Compound	Space group	Case	Functional	Remark	Result
bulk crystalline MgF₂	P42/mnm	etch reaction MgF2(s) + 2 Hacac(g) → Mg(acac)2(g) + 2 HF(g)	ωB97M-V//r2SCAN+rVV10	only r2SCAN+rVV10 has a lab check's verdict	overall reaction energy per atom removed 2.54 eV
MeNH2 adsorbed on Si(111), with one H on each top Si atom	-	coverage 0.87 × 10¹⁴ cm⁻², molecular state	RPBE-D3//r2SCAN+rVV10	not checked against measurements	adsorption energy (negative if bound) -0.19 eV
pair of neutral Cs and Re atoms in vacuum	-	lowest-energy electronic solution found, classical scattering integral over the repulsive part of the pair potential, energy as ECM	scalar-relativistic ωB97M-V	not checked against measurements	momentum-transfer cross section (at 100 eV) 5.86 Å²; momentum-transfer cross section (at 300 eV) 3.82 Å²; momentum-transfer cross section (at 1000 eV) 2.19 Å²; momentum-transfer cross section (at 3000 eV) 1.23 Å²
gaseous Nb(NtBu)H	-	name: (tert-butylimido)hydridoniobium	PBE0-D3(BJ)//ωB97X-D3(BJ)	not checked against measurements	vertical ionization energy 6.66 eV; adiabatic ionization energy 6.57 eV; vertical electron affinity 0.59 eV
gas-phase reaction Se(NHtBu)2 → Se(NH2)(NHtBu) + Me2C=CH2	-	-	r2SCAN-D4//PBE0-D3(BJ)	not checked against measurements	reaction enthalpy at 298 K 72.1 kJ/mol
wurtzite GaN with Zn on 12.5% of the cation sites and Ti on 12.5% of the cation sites	-	stress-free, one quasi-random Ga36Zn6Ti6N48 cell	DFT (LDA)	the same calculation in r2SCAN+rVV10 missed its lab check	optical permittivity perpendicular to c 6.40; optical permittivity along c 6.78
sapphire (aluminum oxide)	-	C-N pair (CO–NO), charge 0, spin 1/2, about C1 symmetry, nucleus: Al with 5 O at 1.87 to 2.00 Å and 1 C at 2.04 Å, 2.04 Å from the atom with the most spin	hybrid DFT (HSE06)	the isotropic part lacks core polarization	principal ²⁷Al hyperfine value (smallest in size) 34.6 MHz; principal ²⁷Al hyperfine value (middle in size) 35.5 MHz; principal ²⁷Al hyperfine value (largest in size) 53.7 MHz
C11b MoSi2(100) with a flat, clean surface	-	p(1×1) cell	PBEsol + Boltzmann transport	the same calculation in r2SCAN missed its lab check on pure metals	diffuseness 1 - p of electron scattering (share of drift momentum lost, 0 if specular) 0.036; added resistivity times thickness per surface of a thick film (averaged over current directions) 2.66 μΩ cm nm; added resistivity times thickness per surface of a thick film (current along [010]) 1.64 μΩ cm nm; added resistivity times thickness per surface of a thick film (current along [001]) 3.70 μΩ cm nm; diffuseness 1 - p of electron scattering (share of drift momentum lost, 0 if specular) (before relaxation) 0.052; added resistivity times thickness per surface of a thick film (if it were fully diffuse) 74.05 μΩ cm nm
*CHCHO → *C₂H₂ + *O over W(110)	-	-	RPBE//rev-vdW-DF2	-	activation barrier from the adsorbed reactant 0.24 eV
B interstitial within a freestanding 2H-MoSe₂ monolayer	-	-	rev-vdW-DF2	-	most stable charge with Fermi level in mid gap 0.00 e
[Bi(NH₂OH)(H₂O)₇]³⁺ dissolved in water	-	dodecahedral, singlet, ligand bound by 1 O on N, protonated at amine N; ligand, in any protonation state: hydroxylamine	B3LYP-D4/C-PCM with 12 explicit outer waters	-	mean bond length from Bi to the ligand's O on N 2.250 Å; mean bond length from Bi to water 2.591 Å; number of hydrogen bonds donated to the outer waters 16; number of hydrogen bonds accepted from the outer waters 5
baddeleyite-type hafnia	-	Nb-N pair (Nb(Hf)–Nᵢ), charge 0, at a 3-fold site of O, C1 symmetry, local vibrational mode: the only one, mainly a stretch of O-N	RPBE at r2SCAN's lattice	its lab check passed, but had no case like this; the structure may be metastable in r2SCAN	harmonic wavenumber 912 cm-1
*HCOO → *CO₂ + *H over Ir(211)	-	-	r2SCAN+rVV10//rev-vdW-DF2	the same calculation in rev-vdW-DF2 missed its lab check; a much lower path may exist	activation barrier from the adsorbed reactant 1.19 eV
amorphous In-Ga-Zn oxide (In:Ga:Zn = 4:1:1)	-	In atom (neighbours O at 2.06, 2.25, 2.26, 2.27 and 2.29 Å; H at 1.83 Å; nearest metal Zn at 3.12 Å; 1.83 Å from the defect) at interstitial H (charge -1; as H on metal; nearest metals In at 1.8 Å, In at 2.0 Å, In at 2.9 Å, In at 3.0 Å and Ga at 3.0 Å)	r2SCAN ΔSCF	not checked against measurements; a learned potential made the glass; usually not the lowest form at this charge; without the cell's charged background, about 0.2 eV higher per unit of positive charge	core-level In 3d binding-energy shift (relative to its element's mean in the defect-free film) -0.30 eV
GeAsSe	Pnna	O on Se's site, with the pure elements as reservoirs	r2SCAN+rVV10 with HSE06 band edges	not checked against measurements	formation energy with Fermi level in mid gap -1.53 eV; most stable charge with Fermi level in mid gap 0.00 e
interstitial Sb impurity in carbon-doped silicon oxide (SiCOH) with 2 CH3 per 3 Si	-	+1 charge state, Fermi level at the middle of the gap, averaged over supercells using the most stable site in each	PBEsol on r2SCAN geometries	not checked against measurements; the glass is a bond-switching model	solution energy (against bulk Sb) 2.75 eV; solution energy (against a free Sb atom) -0.35 eV